Compound & Case & Theory & Remark & Log10 of the uptake rate on Mo(110) over that on Si3N4 (150 °C) & Log10 of the uptake rate on Mo(110) over that on Si3N4 (250 °C) & Log10 of the uptake rate on Mo(110) over that on Si3N4 (350 °C) \\
\hline
bare Mo(110) versus amorphous Si3N4 with 4.3 NH2 and 4.3 NH per nm² & initial uptake of bis(tert-butylimido)bis(dimethylamido)molybdenum after the inhibitor aniline (100 Pa; a full layer wherever it stays), precursor pressure of 10 Pa & transition-state theory on optB88-vdW//r2SCAN+rVV10 (no better than guessing on published processes) & r2SCAN+rVV10 missed its lab check on sticking probabilities; first steps on ideal surfaces, not a film's selectivity; one patch of a glass that a learned potential made; the slab has a lower form; this approach missed its lab check on selectivity; uptake on Mo(110) is rough & -14.1 & -11.7 & -10.0 \\